| Formula | Symmetry | Functional | Remark | Result |
|---|---|---|---|---|
| In4GaAl3P8 | P-4m2 | r2SCAN meta-GGA | doubtful | mean electron effective mass 0.36 m_e |
| YNiO3 | R-3c | DFT (PBEsol) | - | density 6.395 g/cm³; mean distance to the nearest neighbour 1.971 Å; lattice constant a 5.356 Å; lattice constant c 12.27 Å; mean distance from the Y site to its 9 nearest neighbours 2.477 Å |